NbVW (#164); AM05 (remark: doubtful: it includes the strain energy of another functional's geometry); E$_{mix}$ (ref. V$_2$W and Nb$_2$W, both P$\bar{3}$m1): 29.30 meV atom⁻¹